crystal	symmetry	case	theory	remark	result
C1 N5 V5 Zr1	No. 156	-	PET-MAD-S 1.6 (machine-learned potential)	-	stiffness matrix element C44 148.6 GPa; ν_VRH 0.231; longitudinal sound velocity vl (polycrystalline) 8.897 km/s; aggregate shear-wave velocity VS 5.261 km/s; elastic-constant Debye temperature TD 829.8 K
Ag2Cu3NiSn2	Amm2	+1% biaxial strain in the (001) plane	PBEsol	-	DOS within ~0.2 eV of EF 0.405 states/eV per atom; direction-averaged in-plane stress σip (positive for tension) 1.390 GPa
Au1 In1 Se1 Te1	No. 156	-	PBEsol+D3(BJ)	-	atomic volume 28.8 A^3/atom
N2 Si1 Zn1	No. 156	uniaxially strained by +1% along [0001]	PBEsol	-	E_strained − E_unstrained 1.127 meV/atom; applied uniaxial stress (σ > 0 for tension) 3.575 GPa
Au1 Cu2 I3	No. 156	uniaxially strained by -2.4% along [11-20]	PBE+D3(BJ)	doubtful: the differences between the cells may be largely numerical noise or rounding	hole conductivity effective mass (directional harmonic mean) 0.361 m_e
Ge1 Ti1	No. 119	-	SevenNet-0 (machine-learned potential)	-	atomic volume 17.0 A^3/atom
Mg2 O6 Si1 Ti1	No. 146	-	LDA	-	hole conductivity effective mass (directional harmonic mean) 1.596 m_e
Ge1 Mg1 O2	No. 6	-	r2SCAN	doubtful: it includes the strain energy of another functional's geometry	formation enthalpy -1.90 eV/atom